Computed values

formula; space group; functional; high-frequency dielectric constant ε_∞ (r2SCAN)
Sc10TaNb9O40; P2, #3; r2SCAN; 4.95